DFT results

rock-salt yttrium monotelluride, crystal structure from r2SCAN by HSE06 + Boltzmann transport with a constant mean free path (remark: the same calculation in r2SCAN missed its lab check; without dispersion, so weakly bound layers or chains may lie too far apart; the lattice has imaginary phonons at 295 K in one or more functionals) => Hall carrier density at 295 K from the absolute value of the average Hall coefficient 2.13 ×10²² cm⁻³, μH/λ at 295 K (mean free path λ in nm) 2.42 cm² V⁻¹ s⁻¹
reaction Mo(C6H6)(CO)3* → Mo(cyclo[CCHCHCHCHCH])(CO)3* + H* on Mo(110) by harmonic transition-state theory on rev-vdW-DF2 (remark: this method missed its lab check on barriers; it probably has a faster way to split) => log10 k_fwd (s⁻¹) at 200 °C 4.6, log10 k_fwd (s⁻¹) at 300 °C 6.4, log10 k_fwd (s⁻¹) at 400 °C 7.7, log10 of the site-normalized backward rate constant in s⁻¹ at unit coverages, 300 °C 1.7, log10 of the reactive sticking probability at 300 °C 0.0